Calculations on the reaction cyclo[CH(SiCl2)CHCHCHCH]* → (Cp)* + SiCl2* on Si-terminated HfSi(210) (axes b < c < a) with rev-vdW-DF2 yield a dTS(Si-C), breaking bond of 2.96 Å, an abs(ν_imag) at the TS, rigid slab of 46 cm^-1, a net Bader charge on the adsorbate in the activated complex of -1.12 e and a change in forward activation energy on including zero-point energy of -0.03 eV.